DFT (LDA) predicts that tetragonal P42/nmc Hf₀.₅Zr₀.₅O₂ co-doped with La on 3.12% of cation sites and H on 1.56% of anion sites (stress-free, one quasi-random Zr16Hf15LaO63H cell) (remark: not checked against measurements) has a calculated VBM–CBM gap (counting any defect levels) of 3.92 eV.
DFT-r2SCAN gives yttrium diffusing by the vacancy mechanism in AlTa₂C (P6₃/mmc) (starting from Y on Al's site and a vacancy of Al, whose lowest pair has Y moved to Ta's site) (remark: this method missed its lab check; an upper bound; diffusion in real samples may be far faster) an activation energy for diffusion including the vacancy formation energy relative to bulk aluminum of 3.74 eV.
HSE06 on r2SCAN geometries predicts that a Ga atom (bonded to 5 O; 3.55 Å from the defect) at an O vacancy with one H 2.3 Å away (charge +1; as H on metal; the missing O was bonded to 1 In, 1 Ga and 2 Zn; the metals nearest to the vacant site are Ga at 2.0 Å, Zn at 2.2 Å, Zn at 2.4 Å, In at 3.0 Å and Ga at 3.1 Å) in am-InGaZnO₄ (remark: such values missed their lab check; a learned potential made the glass) has a ⁷¹Ga NMR quadrupolar coupling parameter C_Q of -26.8 MHz.
DFT-r2SCAN gives a freestanding NW (wire axis ∥ [111], D = 0.87 nm) of ruthenium monosilicide (Pm3̄m) (24 atoms per repeat, as Ru12Si12) (remark: not checked against measurements) a formation energy per atom relative to the parent bulk crystal at 0 K of 0.785 eV atom⁻¹ and an excess energy per unit nominal surface area at 0 K of 2.20 J/m2.